{"formula": "isolated neutral Cs–Ta diatomic system", "case": "unrestricted formalism, lowest electronic state obtained", "xc": "scalar-relativistic r2SCAN", "remark": "spin-contaminated, so the true ground state's may differ", "twice the total spin projection (2S_z) at 0.6 Å": 0.00}
{"formula": "isolated neutral La–Bi diatomic system", "case": "unrestricted formalism, lowest electronic state obtained", "xc": "scalar-relativistic r2SCAN", "twice the total spin projection (2S_z) at 1 Å": 2, "twice the total spin projection (2S_z) at 1.1 Å": 2, "twice the total spin projection (2S_z) at 1.2 Å": 2, "twice the total spin projection (2S_z) at 1.3 Å": 2, "twice the total spin projection (2S_z) at 1.4 Å": 2, "twice the total spin projection (2S_z) at 1.5 Å": 2}
{"formula": "isolated neutral Ru–W diatomic system", "case": "unrestricted formalism, lowest electronic state obtained", "xc": "scalar-relativistic r2SCAN", "twice the total spin projection (2S_z) at 0.35 Å": 2, "twice the total spin projection (2S_z) at 0.45 Å": 4, "twice the total spin projection (2S_z) at 0.5 Å": 4, "twice the total spin projection (2S_z) at 0.6 Å": 4, "twice the total spin projection (2S_z) at 0.7 Å": 4, "twice the total spin projection (2S_z) at 1 Å": 2}
{"formula": "isolated neutral Zr–Ru diatomic system", "case": "unrestricted formalism, lowest electronic state obtained", "xc": "scalar-relativistic PBE0", "remark": "unlike r2SCAN's", "twice the total spin projection (2S_z) at 0.5 Å": 0.00, "twice the total spin projection (2S_z) at 0.7 Å": 0.00}
{"formula": "isolated neutral Al–Ti diatomic system", "case": "unrestricted formalism, lowest electronic state obtained", "xc": "scalar-relativistic MP2", "remark": "less sure, as one determinant describes the pair poorly; unlike r2SCAN's", "twice the total spin projection (2S_z) at 0.8 Å": 1, "twice the total spin projection (2S_z) at 1.1 Å": 5}
{"formula": "isolated neutral Mn–Ru diatomic system", "case": "unrestricted formalism, lowest electronic state obtained", "xc": "scalar-relativistic LDA", "remark": "unlike r2SCAN's", "twice the total spin projection (2S_z) at 1.3 Å": 1, "twice the total spin projection (2S_z) at 1.6 Å": 1}
{"formula": "an isolated pair of neutral K and Ru atoms", "case": "lowest electronic state found, spin-unrestricted", "xc": "scalar-relativistic r2SCAN", "twice the total spin projection (2S_z) at 0.6 Å": 1, "twice the total spin projection (2S_z) at 0.7 Å": 1, "twice the total spin projection (2S_z) at 0.8 Å": 1, "twice the total spin projection (2S_z) at 0.9 Å": 1, "twice the total spin projection (2S_z) at 1 Å": 1, "twice the total spin projection (2S_z) at 1.1 Å": 1}
{"formula": "isolated neutral Ar–Ca diatomic system", "case": "unrestricted formalism, lowest electronic state obtained", "xc": "scalar-relativistic r2SCAN", "remark": "spin-contaminated, so the true ground state's may differ", "twice the total spin projection (2S_z) at 0.2 Å": 2, "twice the total spin projection (2S_z) at 0.5 Å": 0.00, "twice the total spin projection (2S_z) at 0.7 Å": 0.00, "twice the total spin projection (2S_z) at 1 Å": 2}
{"formula": "isolated neutral Cl–Sr diatomic system", "case": "unrestricted formalism, lowest electronic state obtained", "xc": "scalar-relativistic Hartree-Fock", "remark": "unlike r2SCAN's", "twice the total spin projection (2S_z) at 1.2 Å": 3}
{"formula": "isolated neutral Rb–Re diatomic system", "case": "unrestricted formalism, lowest electronic state obtained", "xc": "scalar-relativistic r2SCAN", "remark": "spin-contaminated, so the true ground state's may differ", "twice the total spin projection (2S_z) at 1.6 Å": 0.00, "twice the total spin projection (2S_z) at 1.8 Å": 0.00}
{"formula": "isolated neutral Se–Ta diatomic system", "case": "unrestricted formalism, lowest electronic state obtained", "xc": "scalar-relativistic r2SCAN", "twice the total spin projection (2S_z) at 0.8 Å": 1, "twice the total spin projection (2S_z) at 0.9 Å": 1, "twice the total spin projection (2S_z) at 1 Å": 1, "twice the total spin projection (2S_z) at 1.1 Å": 1, "twice the total spin projection (2S_z) at 1.2 Å": 3, "twice the total spin projection (2S_z) at 1.3 Å": 3}
{"formula": "isolated neutral Be–Pt diatomic system", "case": "unrestricted formalism, lowest electronic state obtained", "xc": "scalar-relativistic r2SCAN", "twice the total spin projection (2S_z) at 0.15 Å": 2, "twice the total spin projection (2S_z) at 0.2 Å": 2, "twice the total spin projection (2S_z) at 0.25 Å": 2, "twice the total spin projection (2S_z) at 0.3 Å": 0.00, "twice the total spin projection (2S_z) at 0.35 Å": 0.00, "twice the total spin projection (2S_z) at 0.4 Å": 0.00}
{"formula": "isolated neutral F–Fe diatomic system", "case": "unrestricted formalism, lowest electronic state obtained", "xc": "scalar-relativistic CCSD(T)", "remark": "unlike r2SCAN's", "twice the total spin projection (2S_z) at 0.4 Å": 1}
{"formula": "an isolated pair of neutral Co and Br atoms", "case": "lowest electronic state found, spin-unrestricted", "xc": "scalar-relativistic r2SCAN", "twice the total spin projection (2S_z) at 1.2 Å": 2, "twice the total spin projection (2S_z) at 1.3 Å": 2, "twice the total spin projection (2S_z) at 1.4 Å": 2, "twice the total spin projection (2S_z) at 1.5 Å": 2, "twice the total spin projection (2S_z) at 1.6 Å": 2, "twice the total spin projection (2S_z) at 1.8 Å": 2}
{"formula": "isolated neutral Mg–Mo diatomic system", "case": "unrestricted formalism, lowest electronic state obtained", "xc": "scalar-relativistic r2SCAN", "twice the total spin projection (2S_z) at 2.2 Å": 6, "twice the total spin projection (2S_z) at 2.4 Å": 6, "twice the total spin projection (2S_z) at 2.6 Å": 6, "twice the total spin projection (2S_z) at 2.8 Å": 6}
{"formula": "isolated neutral Mg–Os diatomic system", "case": "unrestricted formalism, lowest electronic state obtained", "xc": "scalar-relativistic r2SCAN", "twice the total spin projection (2S_z) at 0.25 Å": 0.00, "twice the total spin projection (2S_z) at 0.3 Å": 0.00, "twice the total spin projection (2S_z) at 0.35 Å": 0.00, "twice the total spin projection (2S_z) at 0.4 Å": 0.00, "twice the total spin projection (2S_z) at 0.45 Å": 0.00, "twice the total spin projection (2S_z) at 0.5 Å": 0.00}
{"formula": "isolated neutral Co–Se diatomic system", "case": "unrestricted formalism, lowest electronic state obtained", "xc": "scalar-relativistic MP2", "remark": "less sure, as one determinant describes the pair poorly; unlike r2SCAN's", "twice the total spin projection (2S_z) at 2 Å": 1}
{"formula": "isolated neutral Ne–Mn diatomic system", "case": "unrestricted formalism, lowest electronic state obtained", "xc": "scalar-relativistic r2SCAN", "twice the total spin projection (2S_z) at 0.9 Å": 1, "twice the total spin projection (2S_z) at 1 Å": 3, "twice the total spin projection (2S_z) at 1.1 Å": 3, "twice the total spin projection (2S_z) at 1.2 Å": 3, "twice the total spin projection (2S_z) at 1.3 Å": 3, "twice the total spin projection (2S_z) at 1.4 Å": 5}
{"formula": "isolated neutral V–Rh diatomic system", "case": "unrestricted formalism, lowest electronic state obtained", "xc": "scalar-relativistic CCSD(T)", "remark": "less sure, as one determinant describes the pair poorly; unlike r2SCAN's", "twice the total spin projection (2S_z) at 0.6 Å": 2}
{"formula": "isolated neutral F–Mo diatomic system", "case": "unrestricted formalism, lowest electronic state obtained", "xc": "scalar-relativistic r2SCAN", "twice the total spin projection (2S_z) at 0.5 Å": 1, "twice the total spin projection (2S_z) at 0.6 Å": 1, "twice the total spin projection (2S_z) at 0.7 Å": 1, "twice the total spin projection (2S_z) at 0.8 Å": 1, "twice the total spin projection (2S_z) at 0.9 Å": 1, "twice the total spin projection (2S_z) at 1 Å": 1}
{"formula": "an isolated pair of neutral B and Ir atoms", "case": "lowest electronic state found, spin-unrestricted", "xc": "scalar-relativistic r2SCAN", "twice the total spin projection (2S_z) at 1.2 Å": 0.00, "twice the total spin projection (2S_z) at 1.3 Å": 0.00, "twice the total spin projection (2S_z) at 1.4 Å": 0.00, "twice the total spin projection (2S_z) at 1.5 Å": 2}
{"formula": "isolated neutral He–Mn diatomic system", "case": "unrestricted formalism, lowest electronic state obtained", "xc": "scalar-relativistic r2SCAN", "remark": "spin-contaminated, so the true ground state's may differ", "twice the total spin projection (2S_z) at 0.35 Å": 1, "twice the total spin projection (2S_z) at 0.4 Å": 1, "twice the total spin projection (2S_z) at 0.45 Å": 1, "twice the total spin projection (2S_z) at 0.5 Å": 1, "twice the total spin projection (2S_z) at 0.6 Å": 1, "twice the total spin projection (2S_z) at 0.7 Å": 1}
{"formula": "an isolated pair of neutral Fe and Tc atoms", "case": "lowest electronic state found, spin-unrestricted", "xc": "scalar-relativistic PBE0", "remark": "unlike r2SCAN's", "twice the total spin projection (2S_z) at 1.3 Å": 1, "twice the total spin projection (2S_z) at 1.6 Å": 1}
{"formula": "isolated neutral Zn–Sr diatomic system", "case": "unrestricted formalism, lowest electronic state obtained", "xc": "scalar-relativistic r2SCAN", "twice the total spin projection (2S_z) at 0.6 Å": 4, "twice the total spin projection (2S_z) at 0.7 Å": 2, "twice the total spin projection (2S_z) at 0.8 Å": 2, "twice the total spin projection (2S_z) at 0.9 Å": 2, "twice the total spin projection (2S_z) at 1 Å": 2, "twice the total spin projection (2S_z) at 1.1 Å": 2}